| Formula | Space group | Functional | Remark | Mean electron mass [electron masses] |
|---|---|---|---|---|
| Cs₂OsO₂F₄ | C2/m | AM05 | doubtful | 3.99 |